Calculated properties

We ran HSE06 on an O vacancy with added H and F near the interface of nitrided SiO2 on the polar faces of 4H-SiC (0.9 Å from interface 1 on the nitrided amorphous SiO2 side, Si face (0001) of 4H-SiC) (remark: one site in one model; shallow levels aren't counted) and found that its stable charge state q at E_F = E_V (4H-SiC) is 2 e and its q(E_F = E_C), 4H-SiC is 0.00 e.